{"compound": "post-reaction complex of the silylation SnCl2 + SiH4 → Sn(SiH3)Cl + HCl in the gas phase", "system": "singlet spin state", "method": "PBE0-D3(BJ)//ωB97X-D3(BJ)", "remark": "not checked against measurements", "H − H(separated reactants) at 298 K [kJ/mol]": 94.0}
{"compound": "BCl3 on hydroxylated w-ZnO(0001) with 5.6 bridge-bonded OH per nm²", "system": "intact molecule, surface coverage 0.92 nm^-2", "method": "HSE06-D3//r2SCAN+rVV10", "remark": "not checked against measurements; the slab has an unscreened polarization field; at best metastable, as a reacted form is lower in r2SCAN+rVV10; a bond of the surface opens", "adsorption energy (negative if bound) [eV]": -2.97}
{"compound": "amorphous InGaZnO4 of low density (4.75 g/cm³)", "system": "In atom (neighbours O at 2.12, 2.13, 2.18 and 2.32 Å; nearest metal Ga at 2.97 Å; 1.69 Å from the defect) with the most spin in its sphere at an O vacancy holding one H (charge 0; as H on metal; the missing O was bonded to 1 In, 1 Ga and 1 Zn; nearest metals In at 1.7 Å, Zn at 2.2 Å, Zn at 3.2 Å, In at 3.4 Å and Ga at 3.4 Å)", "method": "HSE06 on r2SCAN geometries", "remark": "not checked against measurements; a learned potential made the glass; this method's Ga and In couplings were 30 to 70% too small in two measured radicals; the isotropic part lacks core polarization; this form is never the stable one in HSE06", "isotropic part of the ¹¹⁵In hyperfine tensor [MHz]": 5818, "¹¹⁵In hyperfine coupling tensor principal component (smallest in magnitude) [MHz]": 5716, "¹¹⁵In hyperfine coupling tensor principal component (intermediate in magnitude) [MHz]": 5719, "¹¹⁵In A-tensor principal value (largest by absolute value) [MHz]": 6020}
{"compound": "SiN:H (Si-rich, amorphous, H content 13 at.%, model Si52N56H16)", "system": "reaction Si-N + NH3 → Si-NH2 + H-N of one molecule with one Si-N bond, at one 1.71 Å bond picked as typical, with the attacked Si bonded to 1 H and 3 N, and the leaving N to 3 Si at angles of 115° and 118° to the bond, at the transition state", "method": "r2SCAN+rVV10", "remark": "the glass is a bond-switching model; the attacked bond doesn't fully break", "Bader charge on Si at the site of attack [e]": 2.99, "QTAIM charge of the leaving N atom [e]": -2.18, "Bader charge of the nitrogen from the molecule [e]": -1.52, "q_Bader(transferred H) [e]": 0.50}
{"compound": "hydrogen-covered silicon (001) 2×1 surface", "system": "reaction Si3H8(g) + H* → Si2H5* + SiH4(g) (exchange with a surface group; the molecule's Si atom gives one of its own H atoms to the leaving group, and takes the surface's) at a surface Ge atom next to Si, 2.36 nm² supercell", "method": "ωB97M-V//r2SCAN+rVV10 with a CCSD(T) cluster correction", "remark": "not checked against measurements", "ΔE_ads before reaction (negative if bound) [eV]": -0.60, "reaction energy from separated reactants to separated products [eV]": -0.63, "pre-desorption reaction energy, from separated reactants to adsorbed products [eV]": -0.89, "desorption energy of the gas-phase product [eV]": 0.26}
{"compound": "wurtzite AlN", "space_group": "P63mc", "system": "interstitial H next to interstitial N, charge +1, spin 1/2, about C1 symmetry, nucleus: N with 1 N at 1.34 Å and 2 Al at 1.85 to 1.86 Å, part of the defect and with the most spin", "method": "PBEsol on HSE06 geometries", "isotropic hyperfine parameter A_iso of ¹⁴N [MHz]": 14.0, "¹⁴N anisotropic hyperfine constant b (A∥ = a + 2b) [MHz]": 29.3, "CQ(¹⁴N) [MHz]": -4.49, "site spin magnetisation (Voronoi-cell integration) [electrons]": 0.556}
{"compound": "substitutional fluorine impurity (F_O) in amorphous In-Ga-Zn-O of composition In:Ga:Zn = 1:4:1", "system": "at an O site with original bond lengths of 1.87 and 2.10 Å (Ga–O) and 2.18 Å (In–O), EF at the CBM, relative to ½F2 and ½O2", "method": "DD-PBE0", "remark": "a learned potential made the glass; not checked against measurements; one site in one model", "E_f (q = +1) [eV]": -0.99, "E_f (q = -1) [eV]": -0.02}
{"compound": "gas-phase dissociation nBuOH → CH3CH2CH2CHOH + H", "system": "parent molecule: 1-butanol", "method": "B2GP-PLYP-D3(BJ)//ωB97X-D3(BJ)", "remark": "not checked against measurements", "bond dissociation energy at 0 K [eV]": 3.92}